Simulation summary

At the hybrid DFT (HSE06) level, monoclinic C10O10Tc2 (C2/c, No. 15) shows a calculated E_gap of 3.7 eV.
At the sX-LDA level, Y2Se3 (P-3m1) shows a compression modulus of 67 GPa.
According to HISS, tetragonal ordered Mg0.5Zn0.5SnSb2 (I-4, No. 82) has a calculated E_gap of 1.1 eV.
According to CHGNet 0.3.0+D3(BJ) (machine-learned potential), hexagonal WS2 (P-6m2, No. 187) (under biaxial strain of -0.75% in the (0001) plane) has a ΔE vs. the undeformed cell of 1.653 meV/atom and an avg. in-plane stress (+ = tension) of -1.957 GPa.